First-principles data

DFT-r2SCAN predicts that metascolecite (CaAl$_2$Si$_3$O$_{10}$·2H$_2$O) has a hole effective mass along a of 1.9 m_e.

r2SCAN+rVV10 predicts that monoclinic Na$_2$CdPuSe$_4$ (#10) has an effective hole mass 9° away from the [101] direction of 0.57 m_e, an effective hole mass 6° away from the [10−1] direction of 1.7 m_e and an effective hole mass parallel to b of 2.2 m_e.